{"compound": "Ga3BP2Sb2", "space_group": "Cm", "system": "[100], [010] shear strain component = +3%", "method": "WC", "density of states within about 0.2 eV of the Fermi energy [states/eV per atom]": 0.050}
{"compound": "InCa5", "space_group": "C2/m", "method": "HSEsol", "mean atomic volume [A^3/atom]": 36.9}
{"compound": "Ga4Mn3", "space_group": "Immm", "method": "GGA-PBEsol", "volumetric mass density [g/cc]": 7.733, "mean nearest-neighbor separation [Å]": 2.482, "unit cell dimension a [Å]": 2.707, "unit cell dimension b [Å]": 4.043, "unit-cell edge length c [Å]": 17.41, "first-shell ⟨d⟩ at the Ga site [Å]": 2.506}
{"compound": "Ni4MnSc", "space_group": "F-43m", "method": "r²SCAN", "formation enthalpy [eV per atom]": -0.39}
{"compound": "Sr2TaNO3", "space_group": "Immm", "system": "at 4 GPa", "method": "HSE", "calculated smallest direct gap [eV]": 1.748, "directional harmonic mean hole mass ⟨1/mh*⟩⁻¹ [m_e]": 0.368}
{"compound": "CH4", "space_group": "I-43m", "system": "pressurized to 1.5 GPa", "method": "HSE06+D3", "conduction-band effective mass [m_e]": 0.63}
{"compound": "In2CoSi2", "space_group": "C2/m", "method": "LDA", "density of states within about 0.2 eV of the Fermi energy [states/eV per atom]": 0.505}
{"compound": "Co2NbTaSi4", "space_group": "P-4m2", "method": "GGA-PBEsol", "wavenumber of the lowest-lying optical phonon at the Brillouin zone centre (negative if imaginary) [cm^-1]": -126.7}
{"compound": "Co4Mn2SiGe", "space_group": "P4/mmm", "system": "biaxially strained by +2% in the (001) plane, cell otherwise fixed", "method": "r²SCAN", "density of states within about 0.2 eV of the Fermi energy [states/eV per atom]": 0.320, "electron spin polarization in an energy window around EF [%]": 80.79, "maximum site-projected spin moment [Bohr magnetons]": 3.347, "elastic strain energy [meV atom⁻¹]": 12.83, "mean in-plane stress σ∥ (positive = tensile) [GPa]": 8.937}
{"compound": "CrZn", "space_group": "P4/nmm", "system": "spins 90° spiral", "method": "GGA-PBEsol", "net magnetic moment μ [Bohr magnetons per atom]": 0.00}
{"compound": "SnAlCa6O2", "space_group": "Fm-3m", "method": "PET-OMat-S (machine-learned potential)", "remark": "without LO-TO splitting", "highest optical phonon frequency at Γ [cm^-1]": 322}
{"compound": "SrPb2Se3", "space_group": "Immm", "method": "PET-OMAD-S (machine-learned potential)", "mean atomic volume [A^3/atom]": 29.0}
{"compound": "MgSc2N", "space_group": "P63/mmc", "system": "+3% biaxial strain in the (0001) plane", "method": "MACE-MPA-0 (machine-learned potential)", "elastic strain energy [meV atom⁻¹]": 18.94, "mean in-plane stress σ∥ (positive = tensile) [GPa]": 5.389}
{"compound": "Pt2PdFe2Mn", "space_group": "P4mm", "method": "r²SCAN", "remark": "not the ground state", "density of states within about 0.2 eV of the Fermi energy [states/eV per atom]": 0.578, "electron spin polarization in an energy window around EF [%]": -55.89, "Voigt–Reuss–Hill shear modulus [GPa]": 79.09, "polycrystalline Young's modulus (Hill) [GPa]": 208.2, "C11 [GPa]": 315.6, "C12 [GPa]": 88.95}
{"compound": "PdAg2O2", "space_group": "Immm", "system": "(010) in-plane biaxial strain of -1%", "method": "r²SCAN", "distance from silver to the furthest atom in its first coordination sphere [Å]": 2.296, "perpendicular strain ε⊥ along the (010) normal [%]": 0.783}
{"compound": "WV", "space_group": "Cmmm", "method": "GGA-PBEsol", "compression modulus [GPa]": 262}